Simulation summary

crystal; symmetry; case; method; computed band gap [eV]
Br3Ca2CdSb; No. 123; -; HSE; 0.0
Cl2CuLi4N (100); No. 71; 3.6 Å slab; HSE; 3.0
monoclinic indium tantalate; -; -; HSE; 5.3
Au3GeSb (100); No. 2; 8.5 Å slab; GGA-PBEsol; 0.0